Au4Al in P213 by DFT (r2SCAN) -> formation energy from the elements -0.2 eV atom⁻¹
MgMo4Ir5 in P4/mmm by DFT (r2SCAN) -> number of 4d electrons per molybdenum atom in filled states 5.2, centroid of the occupied Mo 4d PDOS (EF = 0) -3.02 eV, number of 5d electrons per iridium atom in filled states 7.9, centroid of the occupied Ir 5d PDOS (EF = 0) -3.33 eV
K2AgVCl6 in C2/m by r²SCAN+U+rVV10 -> E(VB) − E(VB−1) in the spin channel of the valence-band maximum 0.00 eV
CaMgS2 in R-3m by r²SCAN shifted to the HSE06 gap -> real part of the refractive index at 589 nm with the electric field perpendicular to c 2.26, index of refraction along c at a wavelength of 589 nm 2.27
In3Ga in Imm2 by DFT (r2SCAN) -> number of 5s electrons per indium atom in filled states 1.3, centroid of the occupied In 5s PDOS (EF = 0) -4.49 eV, number of 5p electrons per indium atom in filled states 1.7, centroid of the occupied In 5p PDOS (EF = 0) -3.74 eV, number of 4s electrons per gallium atom in filled states 1.4, centroid of the occupied Ga 4s PDOS (EF = 0) -5.21 eV
Fe3TiO6 in P1 by r²SCAN+U -> formation energy from the elements -2.1 eV atom⁻¹
RhPdBi in P4/nmm by DFT (r2SCAN) -> width of the photon-energy range with hyperbolic dispersion 0.05 eV, absorptive part ε2 of the interband dielectric function averaged from 800 to 2500 nm 40
TlHg2AlCl4 in P1 by r²SCAN+rVV10 -> hole effective mass at 8° from the a axis 0.25 mₑ, hole effective mass at 18° from the b axis 1.5 mₑ, valence-band hole effective mass at an angle of 15° to the reciprocal axis c* 3.8 mₑ
BaEuMgTe3 in Cmcm by r²SCAN+rVV10 -> principal EFG component Vzz at the Ba site -4.64 ×10²¹ V/m², EFG asymmetry parameter η at the Ba site 0.20, magnitude of the Ba quadrupole coupling constant 26.5 MHz, maximum barium nuclear quadrupole resonance (NQR) frequency 13.3 MHz, principal EFG component Vzz at the Eu site 1.44 ×10²¹ V/m², EFG asymmetry parameter η at the Eu site 0.33
Y2BiH3 in C2/m by hybrid DFT (HSE06) -> theoretical E_gap 0.3 eV
La5MnOs3O16 in P-1 by r²SCAN+U -> formation energy relative to the convex hull 0.0 meV/atom, crystal density 8.05 g/cm3, energy of formation including the spin-orbit interaction -2.709 eV atom⁻¹
InTi3N2 in P63/mmc by DFT (r2SCAN) -> V/N 13 Å³ per atom
V(SH)S in P21/m by r²SCAN+rVV10 -> magnitude of the H quadrupole coupling constant 0.123 MHz, maximum hydrogen nuclear quadrupole resonance (NQR) frequency 0.093 MHz
K4Ce3HfSe8 in R-3m by r²SCAN+rVV10 -> total DOS at the Fermi energy calculated with SOC 0.46 per eV per atom
Y3Pd3InAl2 in Amm2 by DFT (r2SCAN) -> ρλ along the worst axis 19.1 ×10⁻¹⁶ Ω m²
K2CaTiO4 in Pmn21 by DFT (r2SCAN) -> energy separation ΔE to the next valence band 0.00 eV